monoclinic AlNaO7P2 in P2_1/c, no. 14 | r2SCAN+rVV10 | net spin moment: 0.00 μB per atom
tetragonal CaH2I2K2 in I4/mmm, no. 139 | optB86b-vdW | net spin moment: 0.00 μB per atom
RaSrAs2 in P-62m | r2SCAN+rVV10 | net spin moment: 0.00 μB per atom
cubic Hg2Nb2O6Se in Fd-3m, no. 227 | DFT (r2SCAN) | net spin moment: 0.00 μB per atom
tetragonal Na2OSb2Ti2 in I4/mmm, no. 139 | DFT (r2SCAN) | net spin moment: 0.00 μB per atom
LiAu2Sn in Fm-3m | DFT (r2SCAN) | net spin moment: 0.00 μB per atom
monoclinic Li2O5Se2 in C2, no. 5 | DFT (r2SCAN) | net spin moment: 0.00 μB per atom
tetragonal Bi2CK2Zr2 in I4/mmm, no. 139 | DFT (r2SCAN) | net spin moment: 0.00 μB per atom
trigonal AsCs8F21Hf4 in P3m1, no. 156 | DFT (r2SCAN) | net spin moment: 0.00 μB per atom
cubic Na3SbTe4 in I-43m, no. 217 | r2SCAN+rVV10 | net spin moment: 0.00 μB per atom
In4As2Se3 in P1 | DFT (r2SCAN) | net spin moment: 0.00 μB per atom
orthorhombic O5TaV in Cmcm, no. 63 | DFT-LDA | net spin moment: 0.00 μB per atom
tetragonal NaSbTi in P4/nmm, no. 129 | DFT (PBE) | net spin moment: 0.29 μB per atom
cubic CuGeLi2 in Fm-3m, no. 225 | DFT (r2SCAN) | net spin moment: 0.00 μB per atom
trigonal Ac2Br3ClF2 in P3m1, no. 156 | r2SCAN+rVV10 | net spin moment: 0.00 μB per atom
BaPdS2 in Cmcm | DFT (r2SCAN) | net spin moment: 0.00 μB per atom